Calculations on SnPtTe (Pca21) with r2SCAN meta-GGA yield a magnetic moment of 0.00 μB per atom.
With HSE06 hybrid DFT, we obtain for AlCdSiAs3 (C2221) a magnetic moment of 0.00 μB per atom.
With r2SCAN+rVV10, we obtain for Al3LaTe6 (P-62m) a magnetic moment of 0.00 μB per atom.
Calculations on indium suboxide (In2O) (P4/nmm) with r2SCAN meta-GGA yield a magnetic moment of 0.00 μB per atom.